When S substituting for Se (next to 4 Cu) in Cu4TeSe5 (Pmmn) (1 in 20) is calculated with PET-OMat-S (machine-learned potential), the substitutional energy is -0.12 eV.
When Si on the Al site ($\mathrm{Si_{Al}}$) (site 1 of 2) in ordered Ga$_{0.25}$Al$_{0.75}$As (I$\bar{4}$2m) (1-in-15 replacement) is calculated with PET-OMat-S+D3(BJ) (machine-learned potential), the substitutional energy is 1.05 eV.